Simulation summary

[rev-vdW-DF2] CH₃NCH₂/Mo(321): shortest bond from adsorbate C to surface Mo = 2.32 Å, shortest bond from adsorbate H to surface Mo = 2.11 Å, shortest bond from adsorbate N to surface Mo = 2.12 Å, longest C-H bond length within the adsorbate = 1.15 Å, longest C-N bond length within the adsorbate = 1.47 Å